PBEsol predicts that wurtzite AlN:Y with 25% cation substitution and Y columns running along the c axis (homogeneous ferroelectric switching via the layered hexagonal (h-BN-like) state, Al36Y12N48 supercell, zero external stress) has a spontaneous polarization (half the charge switched along c) of 111.3 μC/cm².

r2SCAN+rVV10 predicts that polar orthorhombic (Pca21) ZrO2 with Sc on 6.25% of the cation sites and compensating vacancies on 1.56% of the O sites (stress-free, one quasi-random Zr30Sc2O63 cell, uniform polarization reversal with the polar and spacer layers swapping roles) (remark: this method missed its lab check; real films switch at far lower fields) has an intrinsic coercive field from the path's steepest slope (forward) of 8.5 MV/cm and an intrinsic coercive field from the path's steepest slope (backward) of 7.3 MV/cm.

r2SCAN ΔSCF on HSE06 geometries predicts that the mean line of the regular Si atoms inside the amorphous SiO2 in a stack of o-HfO2(100) on a-SiO2 (remark: one small model of the interface) has a core-level Si 2p binding energy (from the valence band maximum of orthorhombic HfO2, calibrated to one measured line) of 100.82 eV.

r2SCAN-D4//ωB97X-D3(BJ) gives the gas-phase dissociative ionization e⁻ + GaMe(dmae) → GaMe + dmae⁺ (rearranged) + 2 e⁻ (dmae: 2-dimethylaminoethoxo) (remark: not checked against measurements) a thermochemical threshold energy at 0 K of 7.97 eV.

PBE0-D3(BJ) predicts that the gas-phase reaction GaF3(NH2Me) → GaF3 + MeNH2 has a Ga-N distance to the leaving ligand in the reactant of 2.031 Å, a total Wiberg-Mayer bond order to the leaving ligand of 0.45, a relaxed force constant of the bond that breaks of 146 N/m, a Bader charge on the leaving ligand in the reactant of 0.18 e and an electronic dissociation energy to unrelaxed fragments of 205 kJ/mol.

LAK ΔSCF on r2SCAN geometries predicts that an O atom (neighbours Zn at 1.95 Å (which has 4 O), Zn at 2.04 Å (4 O), In at 2.13 Å (6 O), In at 2.32 Å (6 O)) in amorphous multicomponent oxide with In, Ga and Zn cations in a mole ratio of 4:2:3 (undefected host, quenched structure no. 5) (remark: not checked against measurements; a learned potential made the glass) has a core-level O 1s binding-energy shift (relative to its element's mean in the defect-free film) of -0.25 eV.

ωB97M-V//ωB97X-D3(BJ) gives the gas-phase dissociation YCl2(OEt)⁺ → YCl2⁺ + OEt (remark: not checked against measurements; a structure keeps a stray imaginary mode) a dissociation energy at 0 K of 2.08 eV.

PW6B95-D3(BJ)//ωB97X-D3(BJ) predicts that the gas-phase oxidative addition Rh(CH2CHCH2)(CO) + NH3 → RhH(CH2CHCH2)(NH2)(CO) (remark: the same calculation in ωB97M-V missed its lab check on transition metals' reaction enthalpies) has a reaction enthalpy at 298 K of 20.8 kJ/mol.

B2GP-PLYP-D3(BJ)//ωB97X-D3(BJ) gives the gas-phase dissociation Pt(CO)2(SMe2) → Pt(CO)2 + Me2S (remark: not checked against measurements) a bond dissociation energy at 0 K of 0.85 eV.

HISS predicts that N_O in a-InGaZnO4 (cooling rate 270 K/ps) (O site originally coordinated by Ga (1.88 Å), two In (2.08 and 2.36 Å) and Zn (2.28 Å)) (remark: a learned potential made the glass; not checked against measurements, and a related check on crystals missed; a single hole may be bound too weakly; one site in one model) has a transition level below conduction band (0/-1) of 1.43 eV and a transition level above valence band (0/-1) of 2.08 eV.

r2SCAN+rVV10 gives one H2 molecule in phosphorus-doped oxide (PSG) with 1 P per 8 Si (Si32P4O74 cell) (at the saddle point of the hop through one cell's limiting aperture, a ring window of 6 Si and 6 O atoms, centered 2.15 Å from the closest atom of the undeformed glass, nearest contact H–O 2.25 Å) (remark: the glass is a bond-switching model) a Bader charge of the molecule of 0.00 e, a bond length in the molecule of 0.738 Å, a largest displacement of an atom of the glass of 0.25 Å and a strain energy of the glass of 0.11 eV.

HSE06 gives Hf on Al's site in theta-Al2O3 (space group C2/m) (in its lowest form at each charge) (remark: not checked against measurements) a lowest principal value of the elastic dipole (positive if it expands the crystal) (charge -1, Fermi level at the valence band top) of 12.3 eV, a middle principal value of the elastic dipole (positive if it expands the crystal) (charge -1, Fermi level at the valence band top) of 17.2 eV and a highest principal value of the elastic dipole (positive if it expands the crystal) (charge -1, Fermi level at the valence band top) of 19.1 eV.

r²SCAN gives a Ga atom (bonded to 4 O; 3.73 Å from the defect) at an O vacancy (charge +2; the missing O was bonded to 2 In and 1 Ga; nearest metals In at 2.5 Å, In at 2.6 Å, Ga at 2.9 Å, Ga at 3.1 Å and In at 3.5 Å) in a-In-Ga-O (cation ratio In:Ga = 3:1) (remark: not checked against measurements; a learned potential made the glass; without the cell's charged background, about 0.2 eV higher per unit of positive charge; with the core hole its sign may differ) an initial-state Ga 1s binding-energy shift (relative to its element's mean in the defect-free film) of -0.05 eV and an initial-state Ga 1s binding-energy shift (relative to the same atom without the defect) of 0.03 eV.

PBEsol predicts that Mn cluster with 2 atoms on Ru(0001) (lowest-energy geometry found, no chemical reaction with the support) (remark: the same calculation in r2SCAN+rVV10 missed its lab check) has a binding energy per atom against isolated adatoms (positive if bound) of 0.05 eV, an energy to detach one atom as an isolated adatom of 0.09 eV and a binding energy per atom against free atoms (positive if bound) of 4.03 eV.

PBE0-D3(BJ)/SMD//B3LYP-D4 gives the splitting of the Si–O linkage of SiF3-OSi(NH2)3 (a molecular model of silicon oxynitride) by a molecule of HF in aqueous media (3 additional explicit H₂O, etchant at 1 mol L⁻¹, associative reaction path) (remark: this method missed its lab check) a Gibbs energy of the fourth transition state relative to the separated reactants (H transfer, 25 °C) of -6.8 kJ/mol, a Gibbs energy of the fourth intermediate relative to the separated reactants (adduct, 25 °C) of -10.8 kJ/mol, a Gibbs energy of the fifth transition state relative to the separated reactants (Si-O breaks, 25 °C) of -9.3 kJ/mol and a Gibbs energy of the product complex relative to the separated reactants (25 °C) of -38.2 kJ/mol.

HSE06 + Boltzmann transport with a constant mean free path predicts that tetragonal yttrium dicarbide (space group I4/mmm) (after r2SCAN structural relaxation) (remark: the same calculation in r2SCAN missed its lab check) has an ordinary weak-field Hall coefficient at 295 K (negative if electron-like) (field along a) of -2.60 ×10⁻¹⁰ m³/C, an ordinary weak-field Hall coefficient at 295 K (negative if electron-like) (field along c) of -2.06 ×10⁻¹⁰ m³/C and an ordinary weak-field Hall coefficient at 295 K (negative if electron-like) (averaged over directions) of -2.42 ×10⁻¹⁰ m³/C.

r²SCAN predicts that the C(B) defect in c-boron arsenide (q = +1) has a distance from C to As (the 4 nearest As) of 2.05 Å and a stretching force constant between C and As (the 4 nearest As) of 6.1 eV/Å².

scalar-relativistic r2SCAN gives a neutral B atom interacting with a neutral Ti atom in vacuum (lowest state found, impact parameter b = 0, vs. Ecm) (remark: not checked against measurements; r2SCAN's free Ti atom has a configuration that isn't the lowest in CCSD(T)) a distance of closest approach (at 1 eV) of 1.374 Å, a distance of closest approach (at 3 eV) of 1.278 Å, a distance of closest approach (at 10 eV) of 1.103 Å, a distance of closest approach (at 30 eV) of 0.912 Å and a distance of closest approach (at 100 eV) of 0.699 Å.

RPBE + defect scattering theory gives the Bi(W) defect in cubic W (tungsten) (space group Im-3m) (remark: spin-orbit coupling would change it) a residual resistivity in the dilute limit of 9.92 μΩ cm per at.%.

transition-state theory on CCSD(T)//PBE0-D3(BJ) gives the gas-phase reaction NiBr2 + H2 → NiHBr + HBr (remark: not checked against measurements; the saddle lies below the separated products; the program warned about an electronic state; a large T1 diagnostic; oxidative addition wasn't searched) a log10 of the rate per molecule in s⁻¹ under 100 Pa of the co-reactant (200 °C) of -5.8, a log10 of the rate per molecule in s⁻¹ under 100 Pa of the co-reactant (300 °C) of -3.6 and a log10 of the rate per molecule in s⁻¹ under 100 Pa of the co-reactant (400 °C) of -2.1.

r2SCAN+rVV10 predicts that a surface Mo atom (bonded to 10 Mo, and to O of the adsorbate; 0.1 Å above the adsorbate-free surface's top heavy atom; one of 5 alike) beside reacted MeSO3H (split into CH3OS (on Mo), O (on Mo) and OH (on Mo)) on bare (110)-oriented molybdenum surface (surface coverage 0.89 nm⁻²) (remark: other products may be lower) has a shortest bond length Mo-Mo of 2.66 Å, a longest bond length Mo-Mo of 3.22 Å and a bond length Mo-O (to the adsorbate) of 2.13 Å.

PBEsol ΔSCF on r2SCAN+rVV10 geometries gives a C atom (bonded to H, O and C) of intact adsorbed butanal on dried amorphous SiO2, with strained, exposed Si and 1.4 free OH per nm² (coverage 0.69 per nm²) (remark: not checked against measurements; one small patch, and a learned potential made the glass; the surface is metastable, as it has a lower form; at best metastable, as a reacted form is lower; less sure, as electrons probably drifted into a level that the hole pulls down) a core-level C 1s binding-energy shift (relative to C bonded to H, O and C in gaseous butanal) of 0.59 eV.

LDA predicts that wurtzite AlN with Lu on 16.7% of the cation sites ((0001) film at +2% biaxial strain, one quasi-random Al40Lu8N48 cell, uniform polarization reversal through the layered hexagonal structure) (remark: not checked against measurements) has a switching barrier of 212.2 meV per formula unit, an energy of the reversed state relative to the start, with the dopants left in place of 1.7 meV per formula unit and a spontaneous polarization (half the charge switched along c) of 110.7 μC/cm².

LAK on r2SCAN geometries gives an O atom (bonded to 1 Ga and 2 Zn; 3.71 Å from the defect) at an O vacancy (charge 0; the missing O was bonded to 4 Zn; nearest metals Zn at 1.5 Å, Zn at 1.6 Å, Zn at 2.3 Å, Zn at 2.4 Å and Zn at 3.6 Å) in amorphous Ga-Zn oxide (Ga:Zn = 1:5) (remark: such values missed their lab check; a learned potential made the glass) a quadrupole coupling C_Q of ¹⁷O of 4.32 MHz.

HSE06//r2SCAN+rVV10 gives the removal of one surface atom as GeCl2(g) on originally adsorbate-free Ge(100) with buckled dimer rows in p(2×2) order, with 4.7 Cl nm⁻² added by adsorption (simulation cell with a 1.28 nm² cross-section parallel to the surface) (remark: not checked against measurements; an upper bound) a removal energy (at the easiest site found, with any ligands taken from the surface) of 3.13 eV.

r2SCAN-D4//ωB97X-D3(BJ) predicts that the product complex of the gas-phase protolysis Ir(C2H4)2Cp + CH3OH → Ir(C2H4)2(CH3O) + CpH (S = 0) (remark: not checked against measurements) has an enthalpy at 298 K relative to the separated reactants of 59.7 kJ/mol.

r²SCAN gives substitutional Cl on the O site in amorphous In-Zn-O (In:Zn = 1:5) (O site originally coordinated by three Zn at 1.96, 1.98 and 2.00 Å and one In at 2.23 Å) (remark: a learned potential made the glass; not checked against measurements; one site in one model; in a larger cell the conduction band may take its electrons; includes a lasting rearrangement of the glass) a transition level below conduction band (+1/-1) of -1.73 eV.

RPBE predicts that F segregated to the coincidence interface between Mo(110) and body-centered cubic Ta(110) (0.63 nm² of interface per solute atom, supercell with 9:8 surface cells, rotation angle 19.5°, in-plane strains in Ta of 1.1% and 1.1%) (remark: not checked against measurements; an idealized interface, with no sites tried inside the Ta; an atom of the conductor has entered the other material; a lower, rearranged form isn't counted) has a segregation energy from a substitutional site in bulk Mo (negative if bound) (most stable site) of -1.97 eV.

DD-RSH-CAM predicts that the Sb(Cd) defect in wurtzite cadmium selenide (space group P6_3mc) (remark: a further charge may be stable) has a lowest stable charge of 0.00 e.

RPBE on r2SCAN+rVV10 geometries predicts that a short-circuited Ni(111)/wurtzite GaN(0001)/Ni(111) capacitor (8 cation layers thick, fcc Ni strained to match the film, abrupt interfaces, single domain) (remark: the same calculation in r2SCAN+rVV10 missed its lab check; includes any change in the interface's bonding) has a change in the electron barrier on polarization switching (pointing away from the electrode minus toward it) of -0.51 eV.

PBE0-D3(BJ) predicts that the gas-phase reaction InF(OH)2 → In(OH)2 + F has a In-F distance to the leaving ligand in the reactant of 1.953 Å, a total Wiberg-Mayer bond order to the leaving ligand of 0.60, a relaxed force constant of the bond that breaks of 320 N/m, a Bader charge on the leaving ligand in the reactant of -0.74 e and an electronic dissociation energy to unrelaxed fragments of 446 kJ/mol.

r2SCAN+rVV10 with PBEsol's Born charges and ε∞ gives anatase-phase TiO2 with 1 Mg substituted for Ti and 2 H inserted interstitially in a cell of 16 formula units (lowest-energy config. found, stress = 0, SG P1, ideal anatase axes, a ≤ b, single domain, const. strain, T = 0 K) (remark: this method missed its lab check) a mean static permittivity of 46.4, a static permittivity along a of 55.5, a static permittivity along b of 59.2 and a static permittivity along c of 24.7.